Calculated properties

Q: What does r2SCAN give for tetragonal Fe4Al3 (#139)?
A: The atomic volume is 12.7 A^3/atom.

Q: What does r2SCAN give for tetragonal IrPd2Zn4 (#139)?
A: The atomic volume is 15.2 A^3/atom.